DFT results

monoclinic zirconium dioxide, Ga-for-Zr substitution paired with a La-for-Zr substitution, charge -1, spin 1/2, about C1 symmetry, nucleus: Zr with 7 O at 2.07 to 2.22 Å, 2.18 Å from the atom with the most spin | r2SCAN on HSE06 geometries (remark: this charge is never the stable one) | quadrupolar coupling constant of ⁹¹Zr -20.0 MHz | spin density integrated over the atom's Voronoi cell -0.006 electrons
HfZrO4 (space group Pc), Si on Hf's site next to a vacancy of O, polar orthorhombic phase, Hf and Zr in alternate (001) planes, charge -1, spin 1/2, on the O site with 2 Hf and 1 Zr at a mean 2.11 Å, about C1 symmetry, nucleus: Zr with 7 O at 2.09 to 2.29 Å, 3.12 Å from the atom with the most spin | DD-PBE0 on HSE06 geometries | quadrupolar coupling constant of ⁹¹Zr 18.6 MHz | spin density integrated over the atom's Voronoi cell 0.090 electrons